Computed values

## amorphous InGaZnO$_4$ generated with a cooling rate of 270 K/ps, O atom (bonded to 1 In and 3 Zn; 3.93 Å from the defect) at an O vacancy (charge 0; the missing O was bonded to 2 In, 1 Ga and 1 Zn; nearest metals Zn at 1.8 Å, In at 1.9 Å, In at 2.7 Å, Ga at 3.3 Å and Ga at 3.5 Å)
LAK on r2SCAN geometries results
remark: such values missed their lab check; a learned potential made the glass; includes a lasting rearrangement of the glass
C_Q(¹⁷O): -2.46 MHz